Task: estimate the rSCAN result for tetragonal Y2SbTe in P4/mmm (on the lattice of In2SbTe).
Answer: near-Fermi-level density of states (DOS, window half-width ≈ 0.2 eV) 0.362 states/eV per atom and mean carrier speed at the Fermi energy 7.484 10⁵ m/s

Task: estimate the optB88-vdW result for tetragonal Os6AlSi in P4/mmm.
Answer: near-Fermi-level density of states (DOS, window half-width ≈ 0.2 eV) 1.526 states/eV per atom